Calculated properties

Within hybrid DFT (HSE06), zincblende BeO (-1.5% isotropic strain within the (001) plane) is found to have a calculated band gap of 8.58 eV. Measurements on unstrained BeO (P63mc) find a band gap of 10.6 eV.
Within MACE-MPA-0 (machine-learned potential), Ag2F5Sc (Immm) (at 6 GPa) is found to have a volume of 14.0 Å³ per atom.
AlCaOSc2 (P4/mmm) was studied in HSE12s, where its elastic constant C33 equals 166.5 GPa, its elastic constant C44 equals 68.00 GPa, its Poisson's ratio (Hill average) equals 0.220, its longitudinal speed of sound in a polycrystal equals 7.342 km/s, its transverse speed of sound in a polycrystal equals 4.401 km/s and its elastic Debye temperature equals 550.3 K.
Within SCAN, FeInRh2 (P4/mmm) (at 6 GPa) is found to have a net moment of 1.15 μB per atom.
Ag2In2MgSr (P-3m1) (+1.5% shear, axes [1-100] and [0001]) was studied in LDA (VWN), where its density of states within about 0.2 eV of the Fermi level equals 0.429 states/eV per atom.
Al2B2GaP5 (Cm) was studied in SevenNet-0 (machine-learned potential), where its bulk modulus equals 94 GPa.
Within rVV10, InGaS2Se (Cmc21) (-2.25% uniaxial strain along [010]) is found to have a lowest optical phonon at the zone centre (negative if imaginary) of 38.81 cm⁻¹.
NiRu2Sc3 (P4/mmm) was studied in DFT (PBEsol), where its energy of formation equals -0.55 eV per atom.